| Crystal | System | Method | Remark | Initial-state O 1s binding-energy shift (relative to its element's mean in the defect-free film) [eV] | Initial-state O 1s binding-energy shift (relative to the same atom without the defect) [eV] |
|---|---|---|---|---|---|
| low-density amorphous InGaZnO4 (5.53 g/cm³) | O atom (bonded to 1 In, 1 Ga and 1 Zn; 2.70 Å from the defect) at an O vacancy (charge +2; the missing O was bonded to 2 In, 1 Ga and 1 Zn; nearest metals Ga at 2.2 Å, In at 2.3 Å, In at 2.6 Å, Zn at 3.7 Å and Zn at 3.7 Å) | r2SCAN meta-GGA | not checked against measurements; a learned potential made the glass; includes a lasting rearrangement of the glass; without the cell's charged background, about 0.2 eV higher per unit of positive charge; with the core hole its sign may differ | 0.48 | 0.69 |